At the SCAN+rVV10 level, rhombohedral CrF6Ni (R-3) shows a largest atomic spin magnetic moment of 1.976 μB.
According to PBEsol+U, tetragonal F6MgMnRb2 (P4/mmm) (remark: not the ground state) has a largest atomic spin magnetic moment of 4.680 μB.
According to r2SCAN meta-GGA, rhombohedral NiO8Tl2V3 (R-3m) has a largest atomic spin magnetic moment of 1.780 μB.
At the r2SCAN meta-GGA level, trigonal HgMn5S4Se2 (P3m1) shows a largest atomic spin magnetic moment of 4.494 μB.
At the PBE+U level, orthorhombic Cu8Gd7Ge10 (Cmmm) shows a largest atomic spin magnetic moment of 6.910 μB.
According to DFT (PBEsol), Sm2O2Se (P-3m1) has a largest atomic spin magnetic moment of 5.007 μB.
At the DFT (PBEsol) level, Na2MnSnSe4 (I-4) shows a largest atomic spin magnetic moment of 4.106 μB.
According to HSE06+D3(BJ), monoclinic C26H12Br4FeO2S12 (C2/c) (+1% biaxial strain in the (001) plane) has a largest atomic spin magnetic moment of 3.989 μB.